Formula	Case	Method	Distance between Mo and P [Å]
gaseous Mo(PMe3)⁻	sextet, in loosely held pieces, anion of: (trimethylphosphine)molybdenum	ωB97X-D3(BJ)	5.031